r²SCAN+rVV10 run on Hf₂O₃Se (No. 129) finished: shear modulus = 91 GPa, Young's modulus = 230 GPa
DFT-r2SCAN run on Nb3Ni2Si (Fd-3m) finished: shear modulus = 64.7 GPa, Young's modulus = 175 GPa
DFT-PBEsol run on ThSiS₄ (No. 122) finished: shear modulus = 25 GPa, Young's modulus = 66 GPa
DFT-r2SCAN run on Hf₅NbC₆ (No. 151) finished: shear modulus = 206 GPa, Young's modulus = 488 GPa
DFT-r2SCAN run on Zr₄Si₅Se (No. 63) finished: shear modulus = 92 GPa, Young's modulus = 223 GPa
DFT-r2SCAN run on IrBe (No. 187) finished: shear modulus = 133 GPa, Young's modulus = 340 GPa
DFT-PBEsol run on Ni₄CdGa₃Pb (No. 129) finished: shear modulus = 33 GPa, Young's modulus = 90 GPa
r²SCAN+rVV10 run on Pt₄AlTe₄Br₃ (No. 164) finished: shear modulus = 7 GPa, Young's modulus = 19 GPa
DFT-r2SCAN run on Ba₃HfO₅ (No. 38) finished: shear modulus = 54 GPa, Young's modulus = 139 GPa
r²SCAN+rVV10 run on Na₃GeTe₃ (No. 14) finished: shear modulus = 10 GPa, Young's modulus = 26 GPa
DFT-r2SCAN run on Cu₂GaO₄ (No. 141) finished: shear modulus = 55 GPa, Young's modulus = 151 GPa
r²SCAN+rVV10 run on zinc titanium nitride (No. 26) finished: shear modulus = 58 GPa, Young's modulus = 155 GPa
DFT-r2SCAN run on Pt₃Cd₇ (No. 146) finished: shear modulus = 26 GPa, Young's modulus = 67 GPa
DFT-r2SCAN run on lanthanum tantalum oxynitride (No. 33) finished: shear modulus = 111 GPa, Young's modulus = 280 GPa
DFT-r2SCAN run on MnIr3Ga2 (Immm) finished: shear modulus = 101 GPa, Young's modulus = 265 GPa
DFT-r2SCAN run on Hf₃MoN₆ (No. 206) finished: shear modulus = 126 GPa, Young's modulus = 322 GPa